Simulation summary

Within DFT-PBEsol, ZnGePAs (space group P3m1, #156) is found to have an atomic volume of 21.2 Å^3/atom.
KBiO₂ (space group R3̄m, #166) was studied in HSE06@PBE, where its computed smallest valence-to-conduction band gap at the same k-point equals 2.872 eV.
Within MACE-MPA-0+D3(BJ) (machine-learned potential), Sn₃SiSe₈ (space group P3̄m1, #164) is found to have an elastic stiffness c44 of 7.76 GPa and a ν_H of 0.263.
Within DFT-PBE, Pt2GeSi (space group Pmn21) is found to have a density ρ of 12.65 g/cm^3, a nearest-neighbor distance averaged over all atoms of 2.480 Å, an a-axis length of 3.665 Å, a lattice constant b of 5.805 Å, a unit cell dimension c of 6.058 Å and an average distance from the Pt site to its 10 nearest neighbors of 2.738 Å.
MoReS₂Se₂ (space group P6̄m2, #187) was studied in r²SCAN+rVV10, where its DOS within ~0.2 eV of E_F equals 0.332 states/eV per atom, its spin polarization ratio near the Fermi energy equals 62.04 % and its max. atomic spin moment m_s equals 0.720 μB.
Within DFT-PBE, Ho₂MnSe₄ (space group I4̄2d, #122) is found to have a ΔE_f of -1.70 eV atom⁻¹.
alpha-TeO2 (space group P41212) was studied in DFT-PBEsol, where its a-axis length equals 4.821 Å, its unit cell dimension c equals 7.447 Å and its density ρ equals 6.125 g/cm^3. Experiment gives it a = 4.79 Å (α (paratellurite), single crystal) and a density of 6 g/cm³ (α (paratellurite), single crystal).
Within PET-MAD-S 1.6+D3(BJ) (machine-learned potential), CuBr (space group P63/mmc) is found to have a ΔE_f of -0.38 eV atom⁻¹. Measurements on CuBr (F-43m) find a formation enthalpy of -104.6 kJ/mol (298 K).
Within MACE-MPA-0 (machine-learned potential), La₂FeAlO₆ (space group Fm3̄m, #225) (remark: without LO-TO splitting) is found to have a highest Γ-point phonon frequency of 541 cm⁻¹.
Within DFT-PBEsol, NiCu₉ (space group P6̄m2, #187) (+2% uniaxial strain along [11-20], other dimensions held) is found to have a net magnetization of 0.01 μ_B/atom.
Within MEAM (force field), Fe₅CoNi₄ (space group P2/m, #10) (+1% biaxial strain in the (001) plane) is found to have an atomic volume of 11.6 Å^3/atom.
Within DFT-PBEsol, Hf₂TiVO₈ (space group Cm, #8) (-2.25% uniaxial strain along [001]) is found to have a max. atomic spin moment m_s of 0.916 μB, an elastic strain energy of 4.061 meV/atom and a uniaxial normal stress (compression negative) of -4.146 GPa.
Within rev-vdW-DF2, MgPb₃O₄ (space group I4mm, #107) (remark: doubtful) is found to have a unit cell dimension c of 9.616 Å.
SnGe₃HfSiN₈ (space group Pm, #6) was studied in DFT-PBE, where its atomic volume equals 13.7 Å^3/atom.
Within DFT-PBEsol, In₃BP₂As₂ (space group Pm, #6) is found to have an atomic volume of 22.8 Å^3/atom.
Within DFT (r2SCAN), B₆N₅As (space group Cm, #8) is found to have a polycrystalline transverse sound velocity of 8.062 km s⁻¹ and a Debye temperature derived from elastic moduli of 1373 K.
SiGe3 (space group P-4m2) was studied in DFT-PBEsol, where its computed bandgap equals 0.22 eV.
AlIn₃N₄ (space group Pm3̄m, #221) was studied in DFT (LDA), where its bulk modulus equals 204 GPa.
B2 cobalt monoaluminide (space group Pm3̄m, #221) (+1% biaxial strain in the (001) plane, other dimensions held) was studied in DFT (LDA), where its lowest zone-center optical phonon frequency (negative if imaginary) equals 333.2 cm⁻¹.
Within GFN1-xTB (tight binding), Ge5C3 (space group P3m1) (at 12 GPa) is found to have a DOS within ~0.2 eV of E_F of 0.322 states/eV per atom.
Li₈NiO₅F (space group P6₃, #173) was studied in PBE+U, where its a-axis length equals 5.539 Å and its unit cell dimension c equals 10.87 Å.
Ti₅Nb (space group Pmmm, #47) (-2.4% biaxial strain in the (010) plane) was studied in DFT-PBE, where its atomic volume equals 17.4 Å^3/atom.
Within DFT-PBE, SrZn₂Ge₂ (space group I4/mmm, #139) (at 1 GPa) is found to have a DOS within ~0.2 eV of E_F of 0.236 states/eV per atom.
Within DFT-PBE, CrZnSSe (space group Cm) (remark: not the ground state) is found to have a computed bandgap of 0.00 eV.
CdZnTe₂ (space group P4̄m2, #115) (+1.6% uniaxial strain along [001]) was studied in DFT-PBE, where its m_h* (harmonic average over directions) equals 0.147 m₀, its elastic strain energy equals 0.740 meV/atom and its uniaxial normal stress (compression negative) equals 0.509 GPa.
TiNbBr₆ (space group Fm3̄m, #225) (at 1 GPa) was studied in DFT-PBEsol, where its atomic volume equals 32.0 Å^3/atom.
NiPt (space group Pm3̄m, #221) was studied in revPBE, where its DOS within ~0.2 eV of E_F equals 1.610 states/eV per atom and its mean magnitude of the group velocity on the Fermi surface equals 3.326 10⁵ m/s.
Ta₃Ti₂V₂C₇ (space group R3̄m, #166) was studied in PET-MAD-S 1.6 (machine-learned potential), where its ΔE_f equals -0.79 eV atom⁻¹.
Within DFT-PBEsol, TaWNi₆ (space group P6̄m2, #187) (-1.6% biaxial strain in the (0001) plane) is found to have a computed bandgap of 0.00 eV.
Within PBEsol+D3(BJ), wurtzite InN (space group P63mc) (+3% uniaxial strain along [0001]) is found to have a lowest zone-center optical phonon frequency (negative if imaginary) of 81.43 cm⁻¹.
rock-salt caesium fluoride (space group Fm3̄m, #225) (+1% biaxial strain in the (001) plane) was studied in DFT-PBEsol, where its density ρ equals 4.736 g/cm^3, its nearest-neighbor distance averaged over all atoms equals 2.955 Å, its minimum first-shell coordination distance d_min of F equals 2.955 Å, its largest F–ligand distance in the first coordination shell equals 3.002 Å and its lattice strain perpendicular to the (001) planes equals -0.571 %. When unstrained CsF (B1, Fm-3m) is measured, the density is 4.5 g/cm³.
GaAlBi₂ (space group P3m1, #156) was studied in DFT (LDA) (remark: without LO-TO splitting), where its highest Γ-point phonon frequency equals 294 cm⁻¹.